low-density a-InGaZnO₄ model with ρ = 5.53 g·cm⁻³, O atom (bonded to 1 Ga and 3 Zn; 2.91 Å from the defect) at interstitial H (charge +1; as a hydroxyl; nearest metals Ga at 2.4 Å, Ga at 2.6 Å, Zn at 2.6 Å, Zn at 2.9 Å and Ga at 3.0 Å); HSE06 on r2SCAN geometries (remark: such values missed their lab check; a learned potential made the glass); quadrupole coupling C_Q of ¹⁷O -3.85 MHz